α-cristobalite SiO2(101) terminated by 4.9 non-geminal single silanol groups per nm², reaction O-SiMe2(NMe2)* + H → O-SiMe2* + HNMe2 (ligand's removal by a hydrogen atom; following O-H* + SiMe2(NMe2)2 → O-SiMe2(NMe2)* + HNMe2; the grafted Si is bonded to one O of the surface), slab model with a 1.63 nm² lateral cell / RPBE//r2SCAN+rVV10 (remark: not checked against measurements; the saddle covers only part of the step) / transition-state energy relative to the adsorbed state -0.02 eV / transition-state energy relative to the separated reactants 0.07 eV / reverse barrier from the adsorbed products 0.04 eV / overall reaction barrier, maximum energy rise from any state to a subsequent state, including product desorption 0.10 eV
otherwise clean Si(001)-(2×1) with rebonded SB step edges, reaction Cl* + H* → HCl(g) (recombinative desorption) at two neighbouring rebonded atoms at a step's foot (Si-Cl and Si-H), slab model with a 4.73 nm² lateral cell / HSE06-D3(BJ)//r2SCAN+rVV10 (remark: r2SCAN+rVV10 missed its lab check on barriers; a structure isn't fully relaxed; no saddle was found; other bonds change too; the steps were kept buckled, though a level form with spins is lower in some methods) / ΔE‡ 3.08 eV